CsTiF$_3$ (Pm-3m, cubic), neutral Cs vacancy, 40-atom cell; vdW-DF-cx; net spin magnetization integrated over the cell 15 μB; largest atomic spin magnetic moment 1.640 μB
ordered Sc$_{0.5}$Ga$_{0.5}$N (P3m1, trigonal), neutral interstitial N, 36-atom cell; r2SCAN; net spin magnetization integrated over the cell 1 μB; largest atomic spin magnetic moment 0.423 μB
marcasite-type RuSb2 (Pnnm), Fe substituting for Ru, under -2.4% of biaxial strain in the (001) plane, 12.5% Fe; PBEsol; net spin magnetization integrated over the cell 0.074 μB; largest atomic spin magnetic moment 0.121 μB
plumbous bromide, Sb-for-Pb substitution in a sheet, 11.1% Sb; PBE (remark: doubtful); net spin magnetization integrated over the cell 0.500 μB; largest atomic spin magnetic moment 0.162 μB
SiGe$_2$N$_4$ (P2$_1$/m, monoclinic), neutral Ge vacancy (site 2 of 2), 28-atom cell; PBE; net spin magnetization integrated over the cell 4 μB; largest atomic spin magnetic moment 0.614 μB
proustite silver orthothioarsenite, Si-for-As substitution, 25% Si; PBE+D3; net spin magnetization integrated over the cell 1 μB; largest atomic spin magnetic moment 0.213 μB
Ge$_4$P$_2$BrCl, Se-for-Cl substitution in a sheet, 1 in 4; PBEsol (remark: doubtful); net spin magnetization integrated over the cell 0.338 μB; largest atomic spin magnetic moment 0.030 μB
In$_2$Ga$_2$AsSb$_3$ (P1, triclinic), Ti-for-Ga substitution (next to 4 Sb), 1 in 8; r2SCAN (remark: doubtful: the moment doesn't fit the electron count, so bands are partly filled on this k-mesh); net spin magnetization integrated over the cell 0.750 μB; largest atomic spin magnetic moment 0.707 μB
VSiC2 (P3m1), Ga substituting for Si, 1 in 9; LDA (remark: doubtful); net spin magnetization integrated over the cell 4.1 μB
ordered Ge$_{1.5}$Si$_{1.5}$N$_4$ (Pm, monoclinic), Al-for-Ge substitution (site 2 of 3), 1 in 6; LDA (remark: doubtful); net spin magnetization integrated over the cell 0.000 μB; largest atomic spin magnetic moment 0.000 μB
Li2WO4 (Fd-3m), Ta substituting for W, 1 in 4; PBE+U; net spin magnetization integrated over the cell 1 μB; largest atomic spin magnetic moment 0.165 μB
2H-carborundum, As-for-C substitution, 1 in 24; SCAN (remark: doubtful); net spin magnetization integrated over the cell 0.271 μB; largest atomic spin magnetic moment 0.004 μB